Computed values

Task: estimate the r²SCAN+rVV10 result for an O vacancy near the interface of SiO2 on the polar faces of 4H-SiC (model 3) (0.7 Å into the amorphous SiO2 from interface 1, the Si face, (0001), of 4H-SiC against SiO2, total charge 0, reaction: among the atoms of Si-Si + H2, a step that breaks H-H and forms Si-H and Si-H) (remark: one path at one site in one model; a more direct path may be much lower; not checked against measurements).
Answer: apparent reaction barrier measured from the isolated neutral site and gaseous H2 1.13 eV